Computed values

Task: estimate the r2SCAN on r2SCAN+rVV10 geometries result for a surface Mo atom (bonded to H and 10 Mo, and to C of the adsorbate; level with the adsorbate-free surface's top heavy atom; one of 2 alike) beside intact adsorbed (2,4-dimethylpentadienyl)(ethylcyclopentadienyl)ruthenium on uncovered (110) face of molybdenum (adsorbate coverage of 0.89 per nm²) (remark: partly dissociated, with a bond stretched by over 18%).
Answer: Bader charge of Mo (ground state) 0.09 e and Bader charge of Mo (with the core hole, counting its charge) -0.34 e